Simulation summary

Crystal  Space group  System  Functional  Remark  Result  experiment
Mg2RuCoSb2  C2/c  neutral Mg-on-Co antisite, 24-atom cell  DFT-r2SCAN  -  density of states within about 0.4 eV of the Fermi level 0.478 states/eV per atom; spin polarisation near the Fermi level -0.13 %; net spin moment of the cell 2.118 μB; largest spin moment on one atom 1.003 μB  -
cubic boron monoarsenide  F-43m  substitutional In on the B site (In_B), site fraction 1/27  DFT-PBEsol  -  calculated widest gap near the Fermi level 0.875 eV; calculated gap between filled and empty levels 0.875 eV  undoped BAs (cubic, F-43m): band gap = 1.81 eV
Nb2Co3Cu  R-3m  neutral Co vacancy, 24-atom cell  DFT-r2SCAN  doubtful: the cells may be in different spin or electronic states, so their differences needn't come from the stated change  density of states within about 0.4 eV of the Fermi level 0.987 states/eV per atom; net spin moment of the cell 20.52 μB  -
L10 CoNi  -  (110) facet, 6.9 Å thick film  r²SCAN+SOC  -  work function 4.65 eV  -
pyrite-type palladium dinitride  Pa-3  substitutional As on the N site (As_N), site fraction 1/32  DFT-r2SCAN  -  lattice constant a 5.079 Å; mean distance from the doped site to its nearest neighbour 1.739 Å; change in volume per atom 3.805 %  -
MgCu9In2  C2/m  neutral Cu vacancy (site 2 of 3), 36-atom cell  vdW-DF2  -  density of states within about 0.4 eV of the Fermi level 0.348 states/eV per atom  -
Si5Ge4Sn  Cm  neutral Sn-on-Ge antisite (next to 2 Ge, 1 Si and 1 Sn), 30-atom cell  DFT-r2SCAN  -  mean outward shift of the defect site's first shell of neighbours 0.130 Å; largest shift of a host atom 0.140 Å  -
Ti₂InN  R3m  -  DFT-r2SCAN  -  lattice constant a 3.059 Å; lattice constant c 21.20 Å; density 6.513 g/cm³; mean distance to the nearest neighbour 2.313 Å; shortest distance between two atoms 2.084 Å  Ti2InN (hexagonal, P63/mmc): density = 6.54 g/cm³ (X-ray density)